Within harmonic transition-state theory on rev-vdW-DF2, AlH(CH3)2* ⟶ AlH(CH3)* + CH3* on Al/Ni-terminated NiAl(110) with a CH2CHCH2 areal density of 3.2 per nm² (0.94 nm² surface supercell) (remark: this method missed its lab check on clean surfaces' barriers; the saddle has no imaginary mode on a rigid slab) is found to have a log10(kf/s⁻¹) at 200 °C of 8.8, a log10(kf/s⁻¹) at 300 °C of 9.6, a log10(kf/s⁻¹) at 400 °C of 10.1, a base-10 logarithm of the per-site reverse rate constant in s⁻¹ at 300 °C and unit coverages of 9.6 and a decadic logarithm of the reactive sticking coefficient at 300 °C in the absence of blocking by the layer of 0.0.

Within harmonic transition-state theory on r²SCAN+rVV10//rev-vdW-DF2, the reaction Ir(EtCp)(cod)* + O* → Ir(EtCp)* + cyclo[CH(O)CH2CH2CHCHCH2CH2CH]* on Ir(211) (cod: 1,5-cyclooctadiene) (remark: the same calculation in rev-vdW-DF2 missed its lab check on barriers; an adsorbate's ring lies on the surface, and has nearly left its metal; the barrier may be far too high, as the path may not begin at the reactant's lowest pose; only an estimate, as no saddle converged) is found to have a log10 of the forward rate constant in s⁻¹ at 200 °C, per site at unit coverages of -16.5, a log10 of the forward rate constant in s⁻¹ at 300 °C, per site at unit coverages of -11.0, a log10 of the forward rate constant in s⁻¹ at 400 °C, per site at unit coverages of -7.1 and a base-10 logarithm of the per-site reverse rate constant in s⁻¹ at 300 °C and unit coverages of -16.6.